Computed values

CrIrO₄ (space group #65) by r2SCAN (remark: the magnetic order is undecided) → net magnetic moment μ 0.23 μB/atom
HfN (space group #194) by r2SCAN → bulk elastic modulus 274 GPa [experiment: HfN (rock salt, Fm-3m): bulk modulus = 306 GPa]